DFT results

a mean-field microkinetic model on r2SCAN+rVV10//rev-vdW-DF2 (worse than guessing on published processes) predicts that thermal (plasma-free) ALD of Ir on Ir(111), IrCl₃ + Zn(C₂H₅)₂ chemistry (doses: 10 Pa for 2 s then 100 Pa for 10 s, with 5 s purges) (remark: this model missed its lab check; unlimited, CVD-like growth from an endless supply of gas, off the film's composition, with solid C favoured; the co-reactant alone keeps depositing its own metal; the outcome rests on a by-product's vapour pressure, which is very unsure) has a net GPC (Ir, 400 °C) of 100 atoms/nm².
a mean-field microkinetic model on rev-vdW-DF2 (worse than guessing on published processes) predicts that thermal atomic layer deposition of IrSi from sequential IrCl(CO)₃ and SiH₃Cl pulses on the silicon-terminated IrSi(011) surface (lattice parameters b < a < c) (doses: 10 Pa for 2 s then 100 Pa for 10 s, with 5 s purges) (remark: this model missed its lab check; growth from the precursor alone may be false; the model has no sink for the precursor's carbon, so any that stays limits growth; some by-products' volatility is assumed; no growth of IrSi, with solid C favoured; that may be false, as this functional puts deposition too far uphill; not yet steady) has a net GPC (Ir, 100 °C) of 0.00 atoms/nm² and a net GPC (Si, 100 °C) of 0.016 atoms/nm².